First-principles data

trigonal HfTiTaN3 (P3m1, #156), (11-20) face, d_slab = 9.2 Å
functional: r2SCAN
density of states within about 0.2 eV of the Fermi level: 0.464 states/eV per atom

Na14Mn2O9 (P-3), neutral Na vacancy (site 3 of 3), 25-atom cell
functional: PBEsol
calculated gap between filled and empty levels: 0.000 eV

AuCd, (11-20) film, about 8 Å thick, with Tl for the outermost Cd
functional: PBE+D4
work function: 4.1 eV

orthorhombic PtSi, Au substitutional on Pt (AuPt), 1 in every 16 substituted
functional: PET-OMat-S (machine-learned potential)
substitution energy: 1.8 eV

Ga2Al3P5 (Cm), Sn substituting for Ga, 1 in 6
functional: PBEsol+D3(BJ)
remark: doubtful: it includes the strain energy of another functional's geometry
substitution energy: 1.5 eV

W2Mo5 (C2/m)
functional: EAM (force field)
shear modulus (Hill average): 133.0 GPa
Young's modulus (Hill average): 346.4 GPa

ScSi2TaO8 (I-4m2), neutral O vacancy (site 2 of 2), 36-atom cell
functional: PBE
largest shift of a host atom: 0.224 Å

trigonal Mg6SeS5 (P31m, #157)
functional: HSE06@PBE
calculated band gap: 4.3 eV

orthorhombic Sc2InAlN4 (Pmm2, #25), Sn substitutional on Al (SnAl), 1 in every 4 substituted
functional: LDA
remark: doubtful: it includes the strain energy of another functional's geometry
substitution energy: 3.5 eV

cubic VCoSi (F-43m, #216), (110) face, d_slab = 7.7 Å
functional: LDA
calculated band gap: 0.0 eV

rhombohedral SiGe (R-3m, #166)
functional: PBE
lattice constant a: 3.971 Å
lattice constant c: 19.42 Å

rhombohedral Ga2PAs (R3m, #160), (11-20) face, d_slab = 7.8 Å
functional: PBE
calculated smallest direct gap: 1.602 eV
experiment: GaP0.5As0.5 (alloy, F-43m): smallest direct gap 2.04 eV (polycrystal, 1e+17 carriers per cm³, 300 K, electroreflectance)